Computed values

alpha-Al2O3, defect pair of Zn at the Al position and Zn at the Al position, charge +1, spin 3/2, about C1 symmetry, nucleus: Zn with 6 O at 1.92 to 2.08 Å, part of the defect, 1.99 Å from the atom with the most spin by HSE06 (remark: the ground state is unsure; the isotropic part lacks core polarization) => isotropic part of the zinc-67 hyperfine coupling -34.2 MHz, b(⁶⁷Zn) (hyperfine convention A∥ = a + 2b) -4.26 MHz
wurtzite ZnO, defect pair of Na at the Zn position and Ag at the Zn position, charge 0, spin 1, about Cs symmetry, nucleus: Zn with 4 O at 1.95 to 2.02 Å, 3.25 Å from the atom with the most spin, mean of 2 alike by HSE06 (remark: the isotropic part lacks core polarization) => isotropic part of the zinc-67 hyperfine coupling -4.60 MHz, b(⁶⁷Zn) (hyperfine convention A∥ = a + 2b) 0.47 MHz